{"compound": "WMoSeTe3", "space_group": "Pmn2_1, #31", "method": "rVV10", "harmonic mean of the directional hole effective masses [mₑ]": 1.572, "Hill shear modulus [GPa]": 28.29, "Young's modulus E in the Hill approximation [GPa]": 69.31, "Poisson's ratio (Voigt–Reuss–Hill average)": 0.225}
{"compound": "HfTaS2Se2", "space_group": "P3m1, #156", "system": "P dopant on a S site (P_{S}) (next to 3 Hf), on 1 of 8 sublattice sites", "method": "HSE06+D3(BJ)", "average DOS within approximately ±0.4 eV of the Fermi level [states/eV per atom]": 0.284}
{"compound": "Ca3Pd2Ga3Ge", "space_group": "P31m", "method": "PBEsol", "average DOS within approximately ±0.4 eV of the Fermi level [states/eV per atom]": 0.399}
{"compound": "AuAl", "space_group": "Cmcm", "method": "r²SCAN", "average DOS within approximately ±0.4 eV of the Fermi level [states/eV per atom]": 0.237}
{"compound": "Ba3Ru2O7", "space_group": "I4/mmm, #139", "method": "PBEsol+DMFT", "largest persistent d-electron local moment in the paramagnet [Bohr magnetons]": 1.236, "largest equal-time local magnetic moment of any d shell [Bohr magnetons]": 1.851}
{"compound": "Ba3PtO4", "space_group": "I4/mmm", "system": "Fe substituting for Pt, 1 in 4", "method": "HSE12", "theoretical energy gap between occupied and unoccupied states [eV]": 2.437, "net spin magnetic moment per cell [Bohr magnetons]": 2, "maximum spin magnetic moment on a single atom [Bohr magnetons]": 2.141}
{"compound": "AuCu3-type YbSn3", "system": "(111) facet, 10.7 Å thick film", "method": "HSE06", "remark": "4f levels left out", "theoretical energy band gap [eV]": 0.0}
{"compound": "Pd5AuCu4", "space_group": "Amm2", "method": "HSE06", "average DOS within approximately ±0.4 eV of the Fermi level [states/eV per atom]": 0.387}
{"compound": "ScPd3Au3", "space_group": "R-3, #148", "system": "(0001) facet, 9.3 Å thick film", "method": "HSE06", "theoretical energy band gap [eV]": 0.0}
{"compound": "Hf6InPb", "space_group": "P-6m2, #187", "method": "SCAN", "volume per atom [Å³/atom]": 21}
{"compound": "AlB7N4P4", "space_group": "Cm, #8", "system": "nanosheet, 1-layer slab", "method": "MACE-MPA-0 (machine-learned potential)", "remark": "doubtful: it includes the strain energy of another functional's geometry", "heat of formation [eV atom⁻¹]": -0.3}
{"compound": "Ga2Si2O7", "space_group": "P21/c", "system": "(010) surface, 14.1 Å film", "method": "HSE06", "surface energy [J m⁻²]": 1.1}
{"compound": "ZrNb2VN4", "space_group": "Imm2", "method": "MACE-MPA-0 (machine-learned potential)", "Hill shear modulus [GPa]": 137.5, "Young's modulus E in the Hill approximation [GPa]": 352.0, "Poisson's ratio (Voigt–Reuss–Hill average)": 0.280, "polycrystalline longitudinal elastic wave velocity v_l [km/s]": 7.780, "polycrystalline transverse sound velocity [km/s]": 4.301, "Debye temperature (elastic) [K]": 647.0}
{"compound": "RuIr3", "space_group": "P4/mmm", "system": "(110) surface, 5.7 Å film", "method": "LDA", "work function [eV]": 5.1}
{"compound": "HfTi5Nb2N8", "space_group": "I4/mmm, #139", "method": "optB88-vdW", "average DOS within approximately ±0.4 eV of the Fermi level [states/eV per atom]": 0.442}
{"compound": "MgSc4Al5", "space_group": "P4/mmm, #123", "system": "(101) facet, 6.2 Å thick film", "method": "HSE06", "theoretical energy band gap [eV]": 0.0}
{"compound": "Rb2PdH4", "space_group": "I4/mmm, #139", "method": "SevenNet-l3i5 (machine-learned potential)", "heat of formation [eV atom⁻¹]": -0.3}
{"compound": "LaAu6", "space_group": "C2/c, #15", "system": "(001) facet, 8.9 Å thick film", "method": "r2SCAN+SOC", "remark": "doubtful: it includes the strain energy of another functional's geometry", "surface energy [J m⁻²]": 1.0}
{"compound": "HfNb2Mo8", "space_group": "C2/m, #12", "system": "(001) facet, 13.7 Å thick film", "method": "r²SCAN", "average DOS within approximately ±0.2 eV of the Fermi level [states/eV per atom]": 0.763}
{"compound": "Heusler ScPd2Ga", "system": "(110) facet, 6.7 Å thick film", "method": "PBEsol+DMFT", "largest persistent d-electron local moment in the paramagnet [Bohr magnetons]": 0.009, "largest equal-time local magnetic moment of any d shell [Bohr magnetons]": 0.737, "mass enhancement m*/m": 1.007}
{"compound": "Ca3CuIn3Si2", "space_group": "P-62m, #189", "system": "(10-10) facet, 6.2 Å thick film", "method": "HSE03", "work function [eV]": 3.5}
{"compound": "Ba3MnSn2O9", "space_group": "P-3m1, #164", "system": "Nb dopant on a Sn site (Nb_{Sn}), on 1 of 4 sublattice sites", "method": "PBEsol", "remark": "doubtful", "ΔE_sub [eV]": -4.4}
{"compound": "Ni2SiO4", "space_group": "Fd-3m, #227", "system": "Cl dopant on an O site (Cl_{O}), on 1 of 16 sublattice sites", "method": "HLE17", "net spin magnetic moment per cell [Bohr magnetons]": 15, "maximum spin magnetic moment on a single atom [Bohr magnetons]": 1.568}
{"compound": "FePtCu", "space_group": "Imm2", "system": "(100) surface, 5.4 Å film", "method": "EAM (force field)", "surface energy [J m⁻²]": 2.5}